Calculated properties

Task: estimate the r2SCAN+rVV10 shifted to the HSE06 gap result for orthorhombic Rb$_{2}$KCaBr$_{5}$ [Immm, no. 71].
Answer: onset of direct absorption at 1 per μm 5.10 eV, computed onset above band gap 0.25 eV, onset of direct absorption at 10 per μm 6.18 eV, direct absorption at 589 nm 0.00 per μm and efficiency of an ideal solar cell 0.5 μm thick by direct absorption 0.0 %